- loss of Br⁻ from NHBr on gas-phase electron attachment to leave neutral NH: CCSD(T)//ωB97X-D3(BJ) (remark: not checked against measurements) 0 K thermochemical threshold energy -1.17 eV
- TiSi (Pnma), free-standing 0.54 nm thick (010) film, 3 atomic layers, 300 K, current along [001]: PBEsol on rescaled r2SCAN geometries (remark: not checked against measurements) ballistic conductance per unit width 2.36 G₀/nm, ballistic conductance per unit area 0.338 ×10¹⁵ S/m², ballistic conductance per unit area relative to bulk 1.38, CRTA conductivity divided by the bulk value at identical τ 1.00
- V_O-2H complex in a-InGaZnO with In:Ga:Zn = 1:4:1, mean of the values at the individual sites: HSE06 + transition-state theory with r2SCAN prefactors (remark: a learned potential made the glass; not checked against measurements) log10 k, k in s⁻¹, for the lowest-barrier conversion of two H on metals into one H on metal and one hydroxyl, charge state 0, 100 °C -0.5, log10 k, k in s⁻¹, for the lowest-barrier conversion of two H on metals into one H on metal and one hydroxyl, charge state 0, 250 °C 3.4, log10 k, k in s⁻¹, for the lowest-barrier conversion of two H on metals into one H on metal and one hydroxyl, charge state 0, 400 °C 5.6
- substitutional F on the O site in amorphous In-Ga-O (In:Ga = 3:1), at an O site with original bond lengths of 1.84 and 1.88 Å (Ga–O) and 2.18 Å (In–O), E_F at the CBM, relative to ½F2 and ½O2: r²SCAN (remark: a learned potential made the glass; not checked against measurements; one site in one model) E_form, charge state +1 -0.66 eV